Computed values

gas-phase reaction SiCl3(hmds) → SiCl3 + hmds, hmds: bis(trimethylsilyl)amido by PBE0-D3(BJ) -> r(Si-N), leaving ligand, reactant geometry 1.688 Å, summed Wiberg-Mayer bond order to the departing ligand 0.92, relaxed bond stiffness (inverse compliance) of the bond being cleaved 451 N/m, Bader charge of the leaving ligand in the reactant -0.73 e, unrelaxed electronic dissociation energy 491 kJ mol⁻¹
gas-phase reaction SiMe3(NMe2) → SiMe3 + NMe2 by PBE0-D3(BJ) -> r(Si-N), leaving ligand, reactant geometry 1.735 Å, summed Wiberg-Mayer bond order to the departing ligand 0.84, relaxed bond stiffness (inverse compliance) of the bond being cleaved 375 N/m, Bader charge of the leaving ligand in the reactant -0.79 e, unrelaxed electronic dissociation energy 390 kJ mol⁻¹
the gas-phase reaction Si(NH2)(NMe2)3 → Si(NH2)(NMe2)2 + NMe2 by PBE0-D3(BJ) -> r(Si-N), leaving ligand, reactant geometry 1.721 Å, summed Wiberg-Mayer bond order to the departing ligand 0.81, relaxed bond stiffness (inverse compliance) of the bond being cleaved 412 N/m, Bader charge of the leaving ligand in the reactant -0.80 e, unrelaxed electronic dissociation energy 414 kJ mol⁻¹
gas-phase reaction Si(NEtMe)4 → Si(NEtMe)3 + NEtMe by PBE0-D3(BJ) -> r(Si-N), leaving ligand, reactant geometry 1.723 Å, summed Wiberg-Mayer bond order to the departing ligand 0.81, relaxed bond stiffness (inverse compliance) of the bond being cleaved 408 N/m, Bader charge of the leaving ligand in the reactant -0.79 e, unrelaxed electronic dissociation energy 422 kJ mol⁻¹
the gas-phase reaction SiF3(NiPr2) → SiF3 + NiPr2 by PBE0-D3(BJ) -> r(Si-N), leaving ligand, reactant geometry 1.673 Å, summed Wiberg-Mayer bond order to the departing ligand 0.91, relaxed bond stiffness (inverse compliance) of the bond being cleaved 515 N/m, Bader charge of the leaving ligand in the reactant -0.73 e, unrelaxed electronic dissociation energy 452 kJ mol⁻¹
gas-phase reaction SiH3(NMe2) → SiH3 + NMe2 by PBE0-D3(BJ) -> r(Si-N), leaving ligand, reactant geometry 1.717 Å, summed Wiberg-Mayer bond order to the departing ligand 0.89, relaxed bond stiffness (inverse compliance) of the bond being cleaved 412 N/m, Bader charge of the leaving ligand in the reactant -0.77 e, unrelaxed electronic dissociation energy 374 kJ mol⁻¹
gas-phase reaction Si(NHEt)(NMe2)3 → Si(NMe2)3 + NHEt by PBE0-D3(BJ) -> r(Si-N), leaving ligand, reactant geometry 1.716 Å, summed Wiberg-Mayer bond order to the departing ligand 0.83, relaxed bond stiffness (inverse compliance) of the bond being cleaved 409 N/m, Bader charge of the leaving ligand in the reactant -0.78 e, unrelaxed electronic dissociation energy 448 kJ mol⁻¹
gas-phase reaction Si(NCO)(NMe2)3 → Si(NMe2)3 + NCO by PBE0-D3(BJ) -> r(Si-N), leaving ligand, reactant geometry 1.735 Å, summed Wiberg-Mayer bond order to the departing ligand 0.71, relaxed bond stiffness (inverse compliance) of the bond being cleaved 329 N/m, Bader charge of the leaving ligand in the reactant -0.85 e, unrelaxed electronic dissociation energy 537 kJ mol⁻¹
gas-phase reaction SiBr(NMe2)3 → SiBr(NMe2)2 + NMe2 by PBE0-D3(BJ) -> r(Si-N), leaving ligand, reactant geometry 1.703 Å, summed Wiberg-Mayer bond order to the departing ligand 0.85, relaxed bond stiffness (inverse compliance) of the bond being cleaved 427 N/m, Bader charge of the leaving ligand in the reactant -0.77 e, unrelaxed electronic dissociation energy 405 kJ mol⁻¹
gas-phase reaction Si(NCO)4 → Si(NCO)3 + NCO by PBE0-D3(BJ) -> r(Si-N), leaving ligand, reactant geometry 1.684 Å, summed Wiberg-Mayer bond order to the departing ligand 0.78, relaxed bond stiffness (inverse compliance) of the bond being cleaved 413 N/m, Bader charge of the leaving ligand in the reactant -0.81 e, unrelaxed electronic dissociation energy 526 kJ mol⁻¹
gas-phase reaction SiF4(NCMe) → SiF4 + MeCN, NCMe: acetonitrile by PBE0-D3(BJ) (remark: a ligand is only loosely held) -> r(Si-N), leaving ligand, reactant geometry 2.955 Å, summed Wiberg-Mayer bond order to the departing ligand 0.06, Bader charge of the leaving ligand in the reactant 0.02 e, unrelaxed electronic dissociation energy 20 kJ mol⁻¹
gas-phase reaction Si(NHtBu)(NMe2)3 → Si(NMe2)3 + NHtBu by PBE0-D3(BJ) -> r(Si-N), leaving ligand, reactant geometry 1.716 Å, summed Wiberg-Mayer bond order to the departing ligand 0.84, relaxed bond stiffness (inverse compliance) of the bond being cleaved 418 N/m, Bader charge of the leaving ligand in the reactant -0.77 e, unrelaxed electronic dissociation energy 453 kJ mol⁻¹
gas-phase reaction SiMe3(NCO) → SiMe3 + NCO by PBE0-D3(BJ) -> r(Si-N), leaving ligand, reactant geometry 1.729 Å, summed Wiberg-Mayer bond order to the departing ligand 0.77, relaxed bond stiffness (inverse compliance) of the bond being cleaved 343 N/m, Bader charge of the leaving ligand in the reactant -0.86 e, unrelaxed electronic dissociation energy 523 kJ mol⁻¹
the gas-phase reaction SiH3(NH2) → SiH3 + NH2 by PBE0-D3(BJ) -> r(Si-N), leaving ligand, reactant geometry 1.721 Å, summed Wiberg-Mayer bond order to the departing ligand 0.92, relaxed bond stiffness (inverse compliance) of the bond being cleaved 386 N/m, Bader charge of the leaving ligand in the reactant -0.78 e, unrelaxed electronic dissociation energy 435 kJ mol⁻¹
gas-phase reaction SiCl(NMe2)3 → SiCl(NMe2)2 + NMe2 by PBE0-D3(BJ) -> r(Si-N), leaving ligand, reactant geometry 1.703 Å, summed Wiberg-Mayer bond order to the departing ligand 0.84, relaxed bond stiffness (inverse compliance) of the bond being cleaved 432 N/m, Bader charge of the leaving ligand in the reactant -0.77 e, unrelaxed electronic dissociation energy 410 kJ mol⁻¹
gas-phase reaction SiMe3(NEtMe) → SiMe3 + NEtMe by PBE0-D3(BJ) -> r(Si-N), leaving ligand, reactant geometry 1.733 Å, summed Wiberg-Mayer bond order to the departing ligand 0.85, relaxed bond stiffness (inverse compliance) of the bond being cleaved 386 N/m, Bader charge of the leaving ligand in the reactant -0.79 e, unrelaxed electronic dissociation energy 396 kJ mol⁻¹
gas-phase reaction SiH3(NHMe) → SiH3 + NHMe by PBE0-D3(BJ) -> r(Si-N), leaving ligand, reactant geometry 1.716 Å, summed Wiberg-Mayer bond order to the departing ligand 0.91, relaxed bond stiffness (inverse compliance) of the bond being cleaved 408 N/m, Bader charge of the leaving ligand in the reactant -0.78 e, unrelaxed electronic dissociation energy 404 kJ mol⁻¹
gas-phase reaction Si(NCO)(OMe)3 → Si(OMe)3 + NCO by PBE0-D3(BJ) -> r(Si-N), leaving ligand, reactant geometry 1.714 Å, summed Wiberg-Mayer bond order to the departing ligand 0.71, relaxed bond stiffness (inverse compliance) of the bond being cleaved 354 N/m, Bader charge of the leaving ligand in the reactant -0.84 e, unrelaxed electronic dissociation energy 541 kJ mol⁻¹
gas-phase reaction Si(NEt2)4 → Si(NEt2)3 + NEt2 by PBE0-D3(BJ) -> r(Si-N), leaving ligand, reactant geometry 1.724 Å, summed Wiberg-Mayer bond order to the departing ligand 0.81, relaxed bond stiffness (inverse compliance) of the bond being cleaved 409 N/m, Bader charge of the leaving ligand in the reactant -0.79 e, unrelaxed electronic dissociation energy 430 kJ mol⁻¹
gas-phase reaction Si(NHEt)(OMe)3 → Si(OMe)3 + NHEt by PBE0-D3(BJ) -> r(Si-N), leaving ligand, reactant geometry 1.695 Å, summed Wiberg-Mayer bond order to the departing ligand 0.86, relaxed bond stiffness (inverse compliance) of the bond being cleaved 455 N/m, Bader charge of the leaving ligand in the reactant -0.77 e, unrelaxed electronic dissociation energy 463 kJ mol⁻¹
gas-phase reaction SiCl2(NH2)2 → SiCl2(NH2) + NH2 by PBE0-D3(BJ) -> r(Si-N), leaving ligand, reactant geometry 1.689 Å, summed Wiberg-Mayer bond order to the departing ligand 0.90, relaxed bond stiffness (inverse compliance) of the bond being cleaved 449 N/m, Bader charge of the leaving ligand in the reactant -0.76 e, unrelaxed electronic dissociation energy 476 kJ mol⁻¹
gas-phase reaction SiH2(NMe2)2 → SiH2(NMe2) + NMe2 by PBE0-D3(BJ) -> r(Si-N), leaving ligand, reactant geometry 1.713 Å, summed Wiberg-Mayer bond order to the departing ligand 0.87, relaxed bond stiffness (inverse compliance) of the bond being cleaved 427 N/m, Bader charge of the leaving ligand in the reactant -0.78 e, unrelaxed electronic dissociation energy 394 kJ mol⁻¹
gas-phase reaction SiF(NMe2)3 → SiF(NMe2)2 + NMe2 by PBE0-D3(BJ) -> r(Si-N), leaving ligand, reactant geometry 1.701 Å, summed Wiberg-Mayer bond order to the departing ligand 0.84, relaxed bond stiffness (inverse compliance) of the bond being cleaved 456 N/m, Bader charge of the leaving ligand in the reactant -0.78 e, unrelaxed electronic dissociation energy 423 kJ mol⁻¹
gas-phase reaction Si(NMe2)3(acac) → Si(NMe2)2(acac) + NMe2, acac: acetylacetonato by PBE0-D3(BJ) -> r(Si-N), leaving ligand, reactant geometry 1.704 Å, summed Wiberg-Mayer bond order to the departing ligand 0.84, relaxed bond stiffness (inverse compliance) of the bond being cleaved 445 N/m, Bader charge of the leaving ligand in the reactant -0.78 e, unrelaxed electronic dissociation energy 424 kJ mol⁻¹